## Ca2Y4Pt5Au (space group I4/mmm)
revTPSS results
remark: doubtful: it includes the strain energy of another functional's geometry
energy of mixing ΔE_mix (reference states: CaY₂Au₃ and CaY₂Pt₃, both in space group P4/mmm): 9.468 meV atom⁻¹

## Ca2Y4PtAu5 (space group I4/mmm)
optB88-vdW results
remark: doubtful: it includes the strain energy of another functional's geometry
energy of mixing ΔE_mix (reference states: CaY₂Au₃ and CaY₂Pt₃, both in space group P4/mmm): -4.478 meV atom⁻¹